| Compound | Symmetry | Case | Functional | Remark | Result |
|---|---|---|---|---|---|
| LuRu | #221 | - | DFT (LDA) | - | density of states within about 0.4 eV of the Fermi level 0.952 states/eV per atom |
| MoSTe | F-43m | - | SCAN | - | density of states within about 0.4 eV of the Fermi level 0.653 states/eV per atom |
| CaBi | P63/mmc | - | DFT (r2SCAN) | - | density of states within about 0.4 eV of the Fermi level 0.312 states/eV per atom |
| β-CoAl | - | - | PBEsol+SOC | - | density of states within about 0.4 eV of the Fermi level 0.502 states/eV per atom |
| LuWO₄ | #13 | - | DFT (PBEsol) | - | density of states within about 0.4 eV of the Fermi level 0.429 states/eV per atom |
| In₂Bi₃SbTe₂ | #1 | - | DFT (LDA) | - | density of states within about 0.4 eV of the Fermi level 0.340 states/eV per atom |
| MoNb₂AlC₂ | #156 | - | DFT (PBEsol) | - | density of states within about 0.4 eV of the Fermi level 0.443 states/eV per atom; shear modulus (Hill average) 140.5 GPa; Young's modulus (Hill average) 348.0 GPa; elastic constant C11 407.2 GPa; elastic constant C12 137.0 GPa; elastic constant C13 135.2 GPa |
| ordered Pd₅Zn₀.₅Hg₀.₅ | #12 | - | DFT (PBEsol) | - | density of states within about 0.4 eV of the Fermi level 1.166 states/eV per atom |
| Pt₃Te₄Se₂ | #146 | - | rVV10 | - | density of states within about 0.4 eV of the Fermi level 0.386 states/eV per atom; shear modulus (Hill average) 28.94 GPa; Young's modulus (Hill average) 73.87 GPa; highest zone-centre vibration of the computed cell 170.0 cm⁻¹; energy of mixing from PtSe2 and PtTe2 in the P-3m1 structure 11.52 meV/atom; Poisson's ratio (Hill average) 0.276 |
| B2 NiIn | - | - | GAM | - | density of states within about 0.4 eV of the Fermi level 0.521 states/eV per atom |
| ordered Ta₀.₅Nb₀.₅N | #157 | - | DFT (r2SCAN) | doubtful | density of states within about 0.4 eV of the Fermi level 0.103 states/eV per atom |
| YGa₂ | #194 | on the lattice of CaGa2 | hybrid DFT (HSE06) | - | density of states within about 0.4 eV of the Fermi level 0.372 states/eV per atom; highest zone-centre vibration of the computed cell 212.0 cm⁻¹ |
| CsCl-type LaIn | #221 | - | MS1 | - | density of states within about 0.4 eV of the Fermi level 0.668 states/eV per atom |
| NiPt3Al8 | Pm-3m | - | HISS | - | density of states within about 0.4 eV of the Fermi level 0.332 states/eV per atom; highest zone-centre vibration of the computed cell 335.7 cm⁻¹; energy of mixing from PtAl2 and NiAl2 in the Fm-3m structure 5.674 meV/atom |
| TaSnSe₂ | #187 | - | DFT (r2SCAN) | - | density of states within about 0.4 eV of the Fermi level 0.400 states/eV per atom |
| LiNi2Au9 | P-3m1 | - | DFT (PBEsol) | doubtful: the average over energy may be far from the value at the Fermi level itself, and can even change the other way | density of states within about 0.4 eV of the Fermi level 0.617 states/eV per atom |